Relaxed structures from a DFT study of these cases:
- an O vacancy with added F near the interface of amorphous Al2O3 on SnO(001)
- an O vacancy near the interface of amorphous Al2O3 on SnO(001)

They can include metastable forms and reference structures, such as a clean host or a free molecule. Learned potentials proposed many of the starting structures, and made any amorphous part.

A periodic cell (Al50O122Sn48, charge -1, net moment 1 μB), relaxed in r2SCAN+rVV10:
220
Lattice="10.7281 0 0 0 10.7281 0 0 0 28.4067" pbc="T T T"
Sn 7.099 1.843 1.619
Sn 1.768 1.943 1.645
Sn 4.508 4.462 1.6
Sn 9.93 4.673 1.581
Sn 7.133 7.26 1.588
Sn 9.712 10.071 1.59
Sn 1.813 7.343 1.78
Sn 4.323 9.845 1.842
O 8.54 3.291 2.612
O 5.884 5.788 2.712
O 3.193 5.887 2.696
O 8.563 5.981 2.741
O 8.411 8.67 2.742
O 0.355 8.755 2.725
O 5.698 0.425 2.792
O 0.334 0.692 2.774
O 0.485 3.375 2.826
O 0.529 6.064 2.847
O 5.719 8.462 2.807
O 2.994 0.534 2.874
O 8.357 0.631 2.909
O 5.849 3.109 2.855
O 3.18 3.206 2.867
O 3.036 8.545 3.084
Sn 9.783 2.008 3.922
Sn 7.228 4.541 3.873
Sn 9.794 7.356 3.91
Sn 4.448 1.844 4.001
Sn 1.846 4.603 3.964
Sn 4.504 7.106 3.985
Sn 7.095 9.915 3.97
Sn 1.615 10.019 4.014
Sn 7.151 1.75 6.381
Sn 1.775 1.829 6.404
Sn 4.532 4.379 6.396
Sn 9.89 4.576 6.38
Sn 7.163 7.13 6.415
Sn 1.793 7.202 6.398
Sn 4.42 9.728 6.408
Sn 9.772 9.933 6.409
O 8.546 3.176 7.404
O 3.181 5.761 7.429
O 5.774 0.314 7.474
O 3.073 0.392 7.48
O 0.387 0.569 7.549
O 0.483 3.248 7.534
O 5.879 5.684 7.531
O 0.402 8.611 7.492
O 8.452 8.552 7.523
O 8.436 0.508 7.622
O 5.856 2.995 7.586
O 3.18 3.07 7.561
O 0.501 5.931 7.579
O 8.55 5.862 7.568
O 3.096 8.435 7.637
O 5.769 8.37 7.568
Sn 4.477 1.671 8.676
Sn 9.811 1.887 8.702
Sn 7.232 4.402 8.683
Sn 1.841 4.5 8.666
Sn 4.479 7.036 8.684
Sn 9.84 7.24 8.704
Sn 7.116 9.822 8.723
Sn 1.73 9.867 8.694
Sn 4.452 4.288 10.964
Sn 1.977 1.809 11.113
Sn 1.884 6.992 11.064
Sn 4.497 9.62 11.131
Sn 7.087 6.777 11.216
Sn 9.751 9.981 11.221
Sn 10.032 4.445 11.268
Sn 6.974 1.588 11.603
O 3.032 0.161 11.92
O 3.127 5.569 11.984
O 6.015 5.081 12.09
O 3.42 2.963 12.228
O 0.472 0.593 12.299
O 0.485 5.979 12.331
O 3.071 8.263 12.302
O 8.514 8.432 12.257
O 8.809 3.133 12.398
O 0.73 3.224 12.387
O 0.364 8.688 12.369
O 5.869 10.634 12.357
O 8.525 5.784 12.5
O 5.885 7.946 12.483
O 8.499 0.401 12.586
Sn 1.823 9.889 13.24
Sn 9.866 7.209 13.281
Sn 2.272 4.253 13.441
Sn 7.261 4.194 13.525
Sn 7.145 9.498 13.547
Sn 10.014 1.843 13.595
Sn 4.351 7.272 13.759
Sn 4.188 10.046 14.905
O 10.499 4.652 15.624
Al 10.399 6.615 15.826
O 1.513 6.356 16.059
Al 1.378 4.63 16.527
O 3.114 8.881 16.571
O 0.114 8.309 16.668
O 8.945 6.16 16.909
Al 1.853 7.786 16.992
Al 9.534 4.481 17.093
O 2.587 3.63 17.157
O 8.879 0.153 17.352
O 0.549 1.745 17.372
O 8.621 3.082 17.608
Al 9.864 9.391 17.649
O 5.788 4.135 17.706
Al 3.893 9.983 17.697
Al 9.678 1.635 17.919
Al 2.149 2.155 17.921
O 8.306 8.636 17.989
O 3.336 0.853 18.074
O 0.269 4.811 18.068
O 5.651 9.507 18.068
Al 7.329 10.314 18.218
Al 6.947 3.076 18.399
Al 8.344 6.936 18.376
O 4.351 6.771 18.535
O 6.69 1.333 18.741
O 1.712 7.192 18.685
O 6.747 6.729 18.937
Al 5.516 7.989 19.023
Al 5.715 5.236 19.051
O 3.045 9.42 19.176
O 10.693 9.528 19.233
Al 0.464 6.004 19.383
O 9.568 1.348 19.644
O 9.426 6.283 19.607
Al 3.205 6.242 19.727
O 2.112 2.059 19.792
O 7.059 4.17 19.84
Al 2.951 0.39 19.906
Al 1.558 8.671 19.966
O 7.663 10.212 20.007
O 1.846 5.115 20.253
Al 6.395 0.874 20.504
O 4.54 5.232 20.474
Al 9.516 10.178 20.476
O 4.524 0.675 20.715
O 0.509 7.372 20.803
O 5.659 8.475 20.753
Al 2.055 3.423 20.905
Al 9.962 2.128 21.122
O 2.961 7.443 21.069
O 1.832 10.091 21.141
O 8.917 8.566 21.343
Al 9.38 6.778 21.385
O 6.214 2.388 21.467
Al 7.215 3.977 21.606
Al 7.203 9.093 21.57
O 0.539 3.157 21.706
O 10.022 0.498 21.871
O 8.816 3.246 21.868
O 3.54 3.261 21.865
O 7.827 5.897 21.925
Al 4.42 8.009 21.948
Al 4.597 1.883 22.022
O 6.82 0.037 22.142
Al 1.444 6.511 22.097
Al 4.315 4.933 22.265
O 10.534 5.685 22.387
O 4.949 6.583 22.779
Al 2.05 9.566 22.792
O 2.586 5.365 22.925
Al 10.067 4.001 22.978
O 3.812 9.3 23.001
O 5.985 4.413 23.055
O 6.888 8.319 23.134
Al 6.698 6.427 23.181
O 1.446 7.928 23.258
Al 10.456 0.649 23.584
O 4.35 1.155 23.606
Al 7.356 0.676 23.658
O 1.321 10.7 23.892
O 10.407 2.361 23.999
O 8.915 0.003 24.17
O 7.25 2.337 24.154
O 9.068 4.484 24.386
Al 4.628 10.052 24.398
Al 5.827 3.423 24.716
O 3.957 3.741 24.689
Al 2.607 4.885 24.654
O 7.115 6.699 24.887
Al 6.899 8.512 24.938
O 6.377 10.468 24.86
Al 1.399 7.511 24.961
Al 3.695 1.898 25.148
O 1.024 4.357 25.218
O 5.099 8.466 25.272
O 2.839 6.497 25.422
Al 8.36 3.043 25.452
O 10.626 6.784 25.492
Al 0.442 2.6 25.628
Al 10.043 5.092 25.747
O 3.561 10.677 25.678
O 2.055 1.902 25.752
O 1.379 8.974 25.842
Al 1.647 0.061 25.869
O 5.258 2.106 25.933
O 6.953 4.081 25.939
O 10.657 0.651 26.037
Al 9.062 10.658 25.963
O 8.428 8.924 26.069
Al 4.278 7.255 26.297
O 7.992 1.256 26.441
Al 7.025 5.766 26.382
Al 6.289 0.814 26.464
O 9.812 3.392 26.496
Al 9.546 7.61 26.704
O 8.731 6.031 26.893
O 5.486 6.254 26.995
O 3.386 8.281 27.423
Al 3.858 10.029 27.441
Al 1.57 8.713 27.632
O 5.505 10.543 27.599
O 2.097 10.437 27.736
O 10.637 8.2 27.913

A periodic cell (Al50O122Sn48), relaxed in r2SCAN+rVV10:
220
Lattice="10.7281 0 0 0 10.7281 0 0 0 28.4067" pbc="T T T"
Sn 9.929 4.7 1.627
Sn 7.123 7.399 1.634
Sn 9.674 10.094 1.646
Sn 1.725 1.989 1.698
Sn 7.061 1.99 1.661
Sn 4.508 4.623 1.656
Sn 1.804 7.395 1.824
Sn 4.276 9.999 1.875
O 8.524 3.371 2.709
O 8.574 6.06 2.723
O 5.633 0.621 2.821
O 0.279 0.687 2.818
O 3.205 5.996 2.804
O 5.888 5.985 2.786
O 0.324 8.745 2.78
O 5.691 8.661 2.847
O 8.304 0.708 2.895
O 3.16 3.307 2.85
O 5.838 3.302 2.919
O 0.466 3.369 2.911
O 0.542 6.059 2.88
O 8.379 8.744 2.873
O 2.94 0.633 2.966
O 3.008 8.658 3.106
Sn 7.229 4.687 3.926
Sn 4.416 1.994 4.04
Sn 9.746 2.037 3.975
Sn 1.838 4.654 4.013
Sn 4.495 7.268 4.041
Sn 9.781 7.383 3.959
Sn 7.038 10.053 4.011
Sn 1.576 10.064 4.068
Sn 1.754 1.871 6.497
Sn 7.106 1.958 6.478
Sn 4.541 4.572 6.486
Sn 9.905 4.581 6.476
Sn 1.768 7.22 6.48
Sn 7.129 7.328 6.488
Sn 4.361 9.945 6.502
Sn 9.705 9.945 6.48
O 8.547 5.964 7.525
O 0.331 0.514 7.609
O 5.696 0.604 7.559
O 8.377 0.608 7.615
O 3.184 3.194 7.567
O 8.546 3.28 7.606
O 3.19 5.882 7.584
O 5.87 5.967 7.647
O 0.342 8.564 7.577
O 3.01 0.513 7.684
O 0.487 3.191 7.694
O 5.866 3.287 7.736
O 0.519 5.873 7.678
O 3.03 8.552 7.675
O 5.703 8.645 7.66
O 8.39 8.65 7.709
Sn 4.444 1.897 8.798
Sn 9.787 1.884 8.773
Sn 1.862 4.532 8.788
Sn 7.238 4.642 8.775
Sn 4.443 7.24 8.779
Sn 9.81 7.246 8.776
Sn 1.661 9.887 8.758
Sn 7.045 10.009 8.798
Sn 1.751 1.604 11.162
Sn 1.745 6.994 11.248
Sn 4.281 9.774 11.206
Sn 9.874 4.43 11.306
Sn 7.131 7.217 11.341
Sn 9.628 9.777 11.268
Sn 4.677 4.583 11.548
Sn 7.231 1.967 11.666
O 8.627 5.926 12.112
O 0.327 0.361 12.235
O 3.005 0.341 12.265
O 0.312 8.36 12.32
O 3.031 8.402 12.301
O 8.379 0.362 12.441
O 3.088 5.703 12.378
O 8.847 3.035 12.514
O 0.494 5.645 12.536
O 5.739 6.176 12.516
O 0.879 2.925 12.57
O 8.366 8.473 12.642
O 5.661 9.028 12.611
O 3.77 3.193 12.877
O 6.084 1.222 13.24
Sn 9.776 7.067 13.339
Sn 1.738 9.814 13.51
Sn 10.046 1.748 13.646
Sn 2.051 4.318 13.59
Sn 4.474 7.384 13.705
Sn 7.07 10.058 13.818
Sn 4.373 1.688 14.334
O 10.471 4.545 15.615
Al 10.386 6.529 15.829
Sn 4.657 4.251 15.908
O 1.489 6.272 16.023
Al 1.399 4.525 16.409
O 3.087 8.819 16.45
O 0.107 8.202 16.653
O 8.957 6.055 16.929
Al 1.878 7.723 16.91
O 2.752 3.587 17.055
Al 9.598 4.404 17.124
O 8.958 0.101 17.319
O 0.605 1.87 17.301
O 8.64 3.023 17.603
Al 9.908 9.321 17.615
Al 3.893 9.836 17.554
Al 2.243 2.078 17.848
O 5.75 4.037 17.758
O 3.411 0.757 17.899
Al 9.749 1.587 17.874
O 0.377 4.715 18.029
O 8.346 8.582 17.958
O 5.686 9.451 17.968
Al 7.379 10.246 18.157
Al 7.016 2.991 18.428
Al 8.411 6.888 18.374
O 4.444 6.667 18.525
O 1.788 7.128 18.634
O 6.725 1.269 18.695
O 6.809 6.688 18.923
Al 5.564 7.96 18.97
Al 5.767 5.236 19.115
O 3.132 9.352 19.11
O 0.03 9.472 19.187
Al 0.548 5.935 19.337
O 9.65 1.295 19.592
O 9.502 6.197 19.573
O 2.252 2 19.688
Al 3.258 6.195 19.709
Al 3.055 0.305 19.831
O 7.095 4.136 19.797
Al 1.632 8.607 19.912
O 7.72 10.162 19.954
O 1.928 5.04 20.192
Al 9.579 10.111 20.436
Al 6.46 0.799 20.472
O 4.589 5.175 20.479
O 4.6 0.62 20.657
O 5.714 8.43 20.705
Al 2.13 3.349 20.84
O 0.581 7.309 20.757
O 3.026 7.399 21.032
Al 10.02 2.061 21.084
O 1.918 10.038 21.074
Al 9.445 6.708 21.347
O 8.97 8.495 21.281
O 6.28 2.336 21.403
Al 7.262 9.034 21.533
O 0.608 3.088 21.62
Al 7.274 3.925 21.59
O 10.08 0.431 21.829
O 3.595 3.196 21.823
O 8.879 3.196 21.81
O 7.879 5.836 21.881
Al 4.488 7.958 21.921
Al 4.662 1.826 21.976
Al 1.498 6.469 22.079
O 6.887 10.71 22.101
Al 4.359 4.871 22.271
O 10.598 5.624 22.344
Al 2.116 9.522 22.739
O 5.008 6.527 22.75
Al 10.132 3.941 22.938
O 2.638 5.32 22.898
O 6.044 4.353 23.016
O 3.877 9.254 22.961
O 6.941 8.264 23.094
Al 6.757 6.374 23.15
O 1.504 7.888 23.222
Al 7.405 0.626 23.625
Al 10.517 0.597 23.553
O 4.418 1.107 23.56
O 1.388 10.654 23.836
O 10.489 2.32 23.928
O 7.306 2.291 24.113
O 8.966 10.688 24.125
O 9.123 4.431 24.337
Al 4.681 9.998 24.372
O 4.017 3.706 24.635
Al 2.663 4.85 24.635
Al 5.883 3.375 24.685
O 6.43 10.418 24.826
O 7.17 6.649 24.852
Al 1.453 7.476 24.933
Al 6.95 8.462 24.908
Al 3.752 1.849 25.1
O 1.075 4.32 25.178
O 5.15 8.418 25.242
Al 8.406 2.998 25.424
O 2.894 6.463 25.404
O 10.676 6.746 25.449
Al 0.499 2.563 25.574
O 3.62 10.643 25.643
O 2.111 1.865 25.696
Al 10.092 5.052 25.703
Al 1.705 0.025 25.825
O 1.442 8.939 25.808
O 5.312 2.062 25.891
O 7.004 4.041 25.902
Al 9.112 10.613 25.92
O 10.708 0.613 25.958
O 8.479 8.88 26.027
Al 4.328 7.228 26.294
Al 6.337 0.767 26.436
O 8.042 1.21 26.406
O 9.867 3.344 26.446
Al 7.077 5.724 26.355
Al 9.6 7.569 26.671
O 8.785 5.989 26.859
O 5.547 6.227 26.974
O 3.437 8.262 27.425
Al 3.899 10.017 27.43
Al 1.614 8.699 27.606
O 5.554 10.508 27.579
O 2.135 10.425 27.687
O 10.686 8.174 27.873

A periodic cell (Al50O122Sn48, charge +1, net moment 1 μB), relaxed in r2SCAN+rVV10:
220
Lattice="10.7281 0 0 0 10.7281 0 0 0 28.4067" pbc="T T T"
Sn 9.975 4.733 1.647
Sn 1.778 2.001 1.713
Sn 7.11 1.966 1.673
Sn 4.553 4.601 1.676
Sn 7.16 7.378 1.653
Sn 9.722 10.107 1.658
Sn 1.841 7.41 1.846
Sn 4.315 9.964 1.87
O 8.575 3.379 2.714
O 5.679 0.578 2.845
O 0.326 0.725 2.845
O 5.931 5.944 2.82
O 3.247 5.986 2.826
O 8.614 6.064 2.787
O 0.362 8.785 2.816
O 3.211 3.303 2.908
O 0.519 3.408 2.932
O 0.579 6.099 2.941
O 5.731 8.618 2.879
O 8.417 8.749 2.885
O 2.987 0.632 2.987
O 8.35 0.715 2.954
O 5.89 3.259 2.95
O 3.038 8.645 3.171
Sn 7.275 4.664 3.94
Sn 9.794 2.063 3.982
Sn 1.887 4.672 4.033
Sn 9.822 7.41 3.983
Sn 7.076 10.036 4.021
Sn 4.464 1.962 4.051
Sn 4.533 7.247 4.058
Sn 1.621 10.083 4.084
Sn 1.782 1.924 6.531
Sn 7.152 1.933 6.492
Sn 4.584 4.568 6.507
Sn 9.961 4.648 6.51
Sn 1.817 7.294 6.537
Sn 7.186 7.32 6.53
Sn 4.386 9.918 6.533
Sn 9.749 9.999 6.537
O 5.732 0.546 7.6
O 8.597 3.301 7.599
O 3.245 5.908 7.629
O 8.612 5.991 7.642
O 0.384 8.654 7.646
O 3.043 0.541 7.709
O 0.354 0.616 7.678
O 8.399 0.631 7.736
O 3.222 3.226 7.657
O 5.911 3.234 7.75
O 0.535 3.291 7.747
O 5.93 5.923 7.69
O 5.752 8.607 7.699
O 0.576 5.971 7.757
O 3.078 8.58 7.801
O 8.429 8.678 7.774
Sn 4.485 1.872 8.805
Sn 9.811 1.957 8.811
Sn 1.918 4.596 8.811
Sn 7.283 4.608 8.789
Sn 4.505 7.229 8.82
Sn 9.862 7.31 8.832
Sn 1.705 9.964 8.833
Sn 7.064 10.011 8.834
Sn 4.595 4.564 11.201
Sn 1.848 1.776 11.303
Sn 10.027 4.503 11.251
Sn 7.125 7.217 11.314
Sn 1.861 7.267 11.288
Sn 9.714 9.968 11.283
Sn 7.111 1.89 11.43
Sn 4.364 9.853 11.444
O 3.266 5.867 12.298
O 0.337 0.538 12.351
O 3.485 3.148 12.402
O 8.736 3.204 12.404
O 8.615 5.872 12.386
O 0.345 8.573 12.37
O 5.678 0.488 12.542
O 8.361 0.507 12.541
O 0.698 3.193 12.458
O 5.95 5.743 12.457
O 0.592 5.9 12.452
O 5.741 8.504 12.52
O 8.431 8.536 12.566
O 2.997 0.509 12.687
O 3.027 8.529 12.684
Sn 9.87 7.202 13.386
Sn 2.03 4.499 13.533
Sn 9.926 1.873 13.648
Sn 7.326 4.48 13.591
Sn 4.463 7.139 13.714
Sn 1.617 9.889 13.732
Sn 7.086 9.887 13.698
Sn 4.415 1.777 13.768
O 10.49 4.575 15.593
Al 10.412 6.54 15.894
O 1.521 6.267 16.04
O 3.098 8.807 16.358
Al 1.369 4.545 16.535
O 0.115 8.21 16.644
O 8.94 6.062 16.894
Al 1.901 7.729 16.943
O 2.593 3.467 16.953
Al 9.53 4.388 17.08
O 8.883 0.051 17.274
O 0.554 1.625 17.266
O 8.627 2.973 17.531
Al 3.868 9.796 17.546
O 5.811 4.046 17.636
Al 9.868 9.3 17.621
O 3.399 0.717 17.827
Al 2.185 2.002 17.77
Al 9.691 1.526 17.853
O 8.308 8.541 17.935
O 5.646 9.408 17.944
O 0.283 4.715 18.031
Al 7.328 10.22 18.157
Al 6.959 2.977 18.346
Al 8.351 6.852 18.365
O 4.344 6.711 18.453
O 1.712 7.113 18.629
O 6.699 1.236 18.665
O 6.746 6.639 18.885
Al 5.74 5.139 18.998
Al 5.525 7.909 18.951
O 3.021 9.334 19.049
O 10.697 9.441 19.192
Al 0.49 5.922 19.358
O 9.573 1.259 19.572
O 2.197 1.95 19.631
O 9.447 6.188 19.568
Al 3.23 6.17 19.672
Al 3.001 0.283 19.795
O 7.086 4.081 19.773
Al 1.569 8.584 19.912
O 7.67 10.122 19.941
O 1.891 5.014 20.151
Al 6.418 0.787 20.441
O 4.569 5.162 20.406
Al 9.521 10.085 20.434
O 4.551 0.589 20.62
O 5.666 8.405 20.679
Al 2.085 3.31 20.774
O 0.531 7.284 20.759
Al 9.967 2.042 21.049
O 2.979 7.373 21.005
O 1.884 10.01 21.062
Al 9.394 6.69 21.348
O 8.923 8.477 21.288
O 6.231 2.306 21.394
Al 7.208 9.011 21.517
O 0.563 3.066 21.568
Al 7.233 3.895 21.551
O 10.043 0.416 21.806
O 3.55 3.176 21.769
O 8.834 3.163 21.81
Al 4.61 1.8 21.941
O 7.842 5.815 21.873
Al 4.442 7.931 21.892
Al 1.462 6.446 22.07
O 6.843 10.69 22.082
Al 4.324 4.849 22.204
O 10.561 5.597 22.334
O 4.965 6.5 22.715
Al 2.079 9.501 22.726
Al 10.091 3.915 22.915
O 2.608 5.297 22.873
O 3.839 9.225 22.943
O 6 4.33 22.988
Al 6.708 6.347 23.13
O 6.883 8.244 23.081
O 1.47 7.866 23.214
Al 10.481 0.589 23.52
O 4.37 1.085 23.532
Al 7.368 0.616 23.598
O 1.343 10.631 23.825
O 10.475 2.308 23.909
O 7.274 2.275 24.108
O 8.932 10.687 24.108
O 9.094 4.412 24.329
Al 4.651 9.983 24.335
O 3.978 3.683 24.619
Al 2.635 4.834 24.608
Al 5.846 3.36 24.656
O 7.123 6.629 24.837
O 6.396 10.404 24.808
Al 1.426 7.458 24.923
Al 6.915 8.442 24.889
Al 3.713 1.842 25.068
O 1.05 4.309 25.176
O 5.116 8.412 25.246
Al 8.367 2.992 25.413
O 2.869 6.446 25.39
O 10.652 6.732 25.457
Al 0.468 2.552 25.558
O 3.577 10.615 25.608
O 2.077 1.845 25.682
Al 10.067 5.036 25.687
Al 1.661 0.014 25.79
O 1.398 8.925 25.8
O 5.271 2.041 25.866
O 6.96 4.029 25.889
Al 9.074 10.605 25.897
O 10.671 0.599 25.964
O 8.454 8.866 26.021
Al 7.044 5.712 26.341
Al 4.3 7.208 26.284
Al 6.296 0.748 26.41
O 8.001 1.19 26.411
O 9.834 3.33 26.439
Al 9.576 7.557 26.671
O 8.75 5.981 26.858
O 5.526 6.229 26.993
O 3.399 8.243 27.419
Al 3.863 9.997 27.355
Al 1.581 8.698 27.584
O 5.497 10.52 27.582
O 2.118 10.414 27.683
O 10.667 8.15 27.896

A periodic cell (Al50O122Sn48, charge +2), relaxed in r2SCAN+rVV10:
220
Lattice="10.7281 0 0 0 10.7281 0 0 0 28.4067" pbc="T T T"
Sn 9.952 4.746 1.64
Sn 7.158 7.413 1.647
Sn 1.742 2.013 1.711
Sn 7.071 1.998 1.668
Sn 4.527 4.629 1.672
Sn 9.722 10.117 1.654
Sn 1.845 7.425 1.848
Sn 4.311 9.985 1.867
O 8.533 3.405 2.72
O 5.921 5.98 2.807
O 8.604 6.089 2.786
O 0.371 8.795 2.828
O 5.656 0.613 2.859
O 0.302 0.733 2.867
O 8.326 0.741 2.927
O 3.167 3.321 2.903
O 0.476 3.416 2.948
O 3.242 6.001 2.853
O 0.571 6.109 2.935
O 5.742 8.655 2.897
O 8.427 8.774 2.903
O 2.965 0.649 2.98
O 5.849 3.296 2.965
O 3.045 8.661 3.188
Sn 7.251 4.698 3.93
Sn 4.427 1.988 4.043
Sn 9.756 2.077 3.976
Sn 1.86 4.686 4.03
Sn 9.821 7.422 3.977
Sn 7.072 10.069 4.015
Sn 4.535 7.272 4.059
Sn 1.615 10.1 4.083
Sn 1.737 1.954 6.529
Sn 7.101 1.973 6.473
Sn 4.544 4.605 6.505
Sn 9.928 4.661 6.5
Sn 7.193 7.353 6.522
Sn 4.383 9.954 6.529
Sn 9.758 10.004 6.54
Sn 1.825 7.322 6.55
O 5.71 0.585 7.625
O 8.54 3.322 7.607
O 8.604 6.016 7.641
O 0.327 0.63 7.713
O 3.015 0.574 7.688
O 8.373 0.652 7.697
O 3.155 3.266 7.67
O 3.235 5.942 7.672
O 0.563 5.985 7.748
O 5.918 5.971 7.676
O 0.404 8.667 7.698
O 5.778 8.656 7.73
O 0.472 3.302 7.792
O 5.852 3.275 7.769
O 3.101 8.617 7.829
O 8.447 8.7 7.815
Sn 4.436 1.912 8.805
Sn 9.759 1.972 8.79
Sn 1.88 4.624 8.817
Sn 7.246 4.645 8.782
Sn 4.52 7.263 8.825
Sn 9.862 7.31 8.837
Sn 1.716 10 8.84
Sn 7.066 10.049 8.807
Sn 4.554 4.649 11.21
Sn 1.773 1.799 11.323
Sn 7.16 1.759 11.309
Sn 9.985 4.517 11.277
Sn 1.914 7.327 11.307
Sn 9.768 9.935 11.266
Sn 7.136 7.21 11.368
Sn 4.381 9.9 11.504
O 3.315 5.963 12.348
O 8.36 0.457 12.446
O 0.306 0.564 12.372
O 0.629 5.937 12.409
O 0.412 8.613 12.408
O 0.584 3.216 12.517
O 3.521 3.209 12.454
O 8.484 3.196 12.462
O 6.044 5.595 12.47
O 8.685 5.883 12.488
O 5.681 0.621 12.594
O 5.777 8.531 12.585
O 8.488 8.524 12.601
O 2.955 0.559 12.72
O 3.061 8.601 12.793
Sn 9.955 7.244 13.427
Sn 2.006 4.547 13.552
Sn 9.856 1.881 13.666
Sn 7.457 4.639 13.731
Sn 7.139 9.899 13.72
Sn 4.306 1.78 13.839
Sn 4.424 7.236 13.827
Sn 1.604 9.937 13.805
O 10.514 4.58 15.589
Al 10.454 6.544 15.931
O 1.562 6.262 16.05
O 3.138 8.791 16.311
Al 1.389 4.541 16.553
O 0.157 8.213 16.649
O 2.613 3.441 16.889
O 8.964 6.06 16.889
Al 1.949 7.726 16.962
Al 9.549 4.381 17.083
O 0.569 1.626 17.23
O 8.905 0.04 17.259
O 8.646 2.962 17.511
Al 3.893 9.793 17.518
O 5.834 4.033 17.623
Al 9.89 9.292 17.625
Al 2.208 1.984 17.734
O 3.432 0.716 17.757
Al 9.712 1.516 17.842
O 8.329 8.53 17.921
O 5.665 9.398 17.925
O 0.303 4.71 18.028
Al 7.348 10.212 18.149
Al 6.98 2.961 18.337
O 4.335 6.735 18.428
Al 8.365 6.845 18.367
O 1.719 7.104 18.629
O 6.718 1.222 18.65
O 6.753 6.625 18.861
Al 5.539 7.9 18.938
Al 5.771 5.115 18.996
O 2.997 9.344 18.996
O 10.709 9.43 19.196
Al 0.507 5.913 19.37
O 9.591 1.253 19.557
O 2.221 1.936 19.593
O 9.462 6.174 19.563
Al 3.25 6.167 19.664
Al 3.008 0.27 19.79
O 7.112 4.066 19.763
Al 1.582 8.573 19.912
O 7.687 10.11 19.931
O 1.917 4.999 20.127
Al 6.434 0.774 20.432
O 4.592 5.164 20.387
Al 9.532 10.069 20.436
O 4.564 0.578 20.6
Al 2.103 3.295 20.75
O 5.68 8.397 20.664
O 0.545 7.272 20.758
Al 9.982 2.032 21.039
O 2.995 7.377 20.988
O 1.913 10.001 21.052
Al 9.403 6.676 21.349
O 8.933 8.463 21.282
O 6.246 2.295 21.377
O 0.581 3.055 21.541
Al 7.25 3.882 21.547
Al 7.219 9 21.513
O 3.568 3.168 21.742
O 10.06 0.405 21.796
O 8.85 3.15 21.803
Al 4.625 1.79 21.926
O 7.853 5.804 21.864
Al 4.459 7.923 21.884
Al 1.473 6.44 22.075
O 6.857 10.68 22.071
Al 4.339 4.839 22.191
O 10.575 5.584 22.326
O 4.976 6.489 22.701
Al 2.099 9.495 22.721
Al 10.106 3.903 22.909
O 2.623 5.29 22.86
O 3.857 9.216 22.934
O 6.013 4.319 22.974
Al 6.718 6.335 23.123
O 6.888 8.235 23.073
O 1.486 7.861 23.21
Al 10.495 0.583 23.513
O 4.385 1.078 23.517
Al 7.379 0.612 23.588
O 1.359 10.626 23.814
O 10.5 2.304 23.892
O 7.287 2.27 24.101
O 8.943 10.684 24.097
O 9.106 4.404 24.321
Al 4.667 9.976 24.325
Al 5.859 3.353 24.647
O 3.992 3.677 24.603
Al 2.65 4.829 24.598
O 7.132 6.621 24.83
O 6.41 10.398 24.801
Al 1.441 7.453 24.921
Al 6.927 8.434 24.884
Al 3.725 1.837 25.053
O 1.063 4.307 25.164
O 5.129 8.408 25.247
Al 8.377 2.988 25.41
O 2.885 6.441 25.384
Al 0.482 2.551 25.546
O 10.666 6.728 25.453
O 3.589 10.609 25.593
O 2.091 1.841 25.671
Al 10.08 5.031 25.678
Al 1.672 0.013 25.776
O 1.409 8.924 25.793
O 10.682 0.596 25.949
O 5.282 2.034 25.855
O 6.969 4.024 25.883
Al 9.085 10.602 25.886
O 8.468 8.861 26.013
Al 7.056 5.707 26.337
Al 4.314 7.201 26.283
Al 6.306 0.742 26.402
O 8.011 1.183 26.409
O 9.848 3.325 26.43
Al 9.59 7.554 26.665
O 8.762 5.978 26.855
O 5.543 6.229 26.999
Al 3.874 9.992 27.332
O 3.408 8.239 27.417
Al 1.591 8.702 27.573
O 5.502 10.522 27.583
O 2.134 10.415 27.675
O 10.681 8.146 27.896
